First-principles data

## SiClF3* → SiF3* + Cl* on Co/Si-terminated CoSi2(110)
harmonic transition-state theory on rev-vdW-DF2 results
remark: this method missed its lab check on barriers
log10 of the forward rate coefficient in s⁻¹ at 200 °C: 6.2
log10 of the forward rate coefficient in s⁻¹ at 300 °C: 7.2
log10 of the forward rate coefficient in s⁻¹ at 400 °C: 7.9
lg(k_rev/s⁻¹) at 300 °C, site-normalised, unit coverages: 0.7
reactive sticking coefficient at 300 °C (log10): -6.3

## Al-terminated Ni2Al3(10-11): AlH3(N(CH3)3)* -> AlH2(N(CH3)3)* + H*
harmonic transition-state theory on r²SCAN+rVV10//rev-vdW-DF2 results
remark: the same calculation in rev-vdW-DF2 missed its lab check on barriers
log10 of the forward rate coefficient in s⁻¹ at 200 °C: 7.9
log10 of the forward rate coefficient in s⁻¹ at 300 °C: 8.9
log10 of the forward rate coefficient in s⁻¹ at 400 °C: 9.7
lg(k_rev/s⁻¹) at 300 °C, site-normalised, unit coverages: 9.6
reactive sticking coefficient at 300 °C (log10): 0.0

## surface reaction AlCl2* + CuI* → AlCl2I* + Cu* on an Al/Cu-terminated θ-CuAl2(101) slab
harmonic transition-state theory on optB88-vdW//rev-vdW-DF2 results
remark: the same calculation in rev-vdW-DF2 missed its lab check on barriers; the saddle is only one stage's, and another may be higher; DFT didn't follow the whole path
log10 k_fwd (s⁻¹ per site, unit coverages) at 200 °C: 10.4
log10 k_fwd (s⁻¹ per site, unit coverages) at 300 °C: 10.6
log10 k_fwd (s⁻¹ per site, unit coverages) at 400 °C: 10.8
lg(k_rev/s⁻¹) at 300 °C, site-normalised, unit coverages: 11.0

## the reaction CH3OH* → CH3O* + H* on Rh(111) precovered with 1.3 acac per nm², 1.57 nm² cell, acac: acetylacetonate
harmonic transition-state theory on r²SCAN+rVV10//rev-vdW-DF2 results
remark: the same calculation in rev-vdW-DF2 missed its lab check on clean surfaces' barriers; the slab's lower magnetic state isn't used
log10 of the forward rate coefficient in s⁻¹ at 200 °C: 4.9
log10 of the forward rate coefficient in s⁻¹ at 300 °C: 6.3
log10 of the forward rate coefficient in s⁻¹ at 400 °C: 7.4
lg(k_rev/s⁻¹) at 300 °C, site-normalised, unit coverages: 4.6

## MoOCl4* → MoOCl3* + Cl* on tetragonal MoSi2(112), Si-terminated, 3.2 N(CH3)2 nm⁻² precoverage, surface cell area 1.24 nm²
harmonic transition-state theory on RPBE//rev-vdW-DF2 results
remark: the barrier may be too high, as the path starts above the reactants' lowest state; the surface itself rearranges; may be too fast, as any rise to the separated fragments isn't counted
log10 of the forward rate coefficient in s⁻¹ at 200 °C: 5.1
log10 of the forward rate coefficient in s⁻¹ at 300 °C: 6.2
log10 of the forward rate coefficient in s⁻¹ at 400 °C: 7.0
log10 of the reactive uptake coefficient at 300 °C, excluding site blocking by the layer: -9.3

## decomposition of surface-bound N2H4 to surface-bound NH2NH and H on Mo(110) with 5.3 coadsorbed Cl atoms per nm², surface cell area 1.12 nm²
harmonic transition-state theory on optB88-vdW//rev-vdW-DF2 results
remark: the same calculation in rev-vdW-DF2 missed its lab check on clean surfaces' barriers; the layer rearranges into a higher form than its reference, and a lower one may exist
log10 of the forward rate coefficient in s⁻¹ at 200 °C: 7.0
log10 of the forward rate coefficient in s⁻¹ at 300 °C: 8.1
log10 of the forward rate coefficient in s⁻¹ at 400 °C: 8.8
lg(k_rev/s⁻¹) at 300 °C, site-normalised, unit coverages: -0.4

## reaction Me-amd* → CH3NC(CH3)NCH2* + H* on Ru(10-15) precovered with 3.0 O per nm², 1.35 nm² cell, Me-amd: N,N'-dimethylacetamidinate
harmonic transition-state theory on optB88-vdW//rev-vdW-DF2 results
remark: the same calculation in rev-vdW-DF2 missed its lab check on clean surfaces' barriers
log10 of the forward rate coefficient in s⁻¹ at 200 °C: 7.3
log10 of the forward rate coefficient in s⁻¹ at 300 °C: 8.3
log10 of the forward rate coefficient in s⁻¹ at 400 °C: 9.1
lg(k_rev/s⁻¹) at 300 °C, site-normalised, unit coverages: 9.0

## the reaction Hf(NH2)Br2* → Hf(NH)Br2* + H* on Hf/N-terminated HfN(100)
harmonic transition-state theory on optB88-vdW//rev-vdW-DF2 results
remark: the same calculation in rev-vdW-DF2 missed its lab check on barriers; the barrier may be too low, as DFT didn't follow the whole path
log10 of the forward rate coefficient in s⁻¹ at 200 °C: 7.4
log10 of the forward rate coefficient in s⁻¹ at 300 °C: 8.4
log10 of the forward rate coefficient in s⁻¹ at 400 °C: 9.0
lg(k_rev/s⁻¹) at 300 °C, site-normalised, unit coverages: 2.5